First-principles data

- Sc at the Σ5 (001) twist grain boundary in fcc Cu, substituting for Cu, 3.13 solute atoms per nm²: r²SCAN shortest Sc-Cu distance 2.71 Å, Bader charge of the Sc solute 1.60 e, expansion normal to the boundary, relative to the clean one 0.21 Å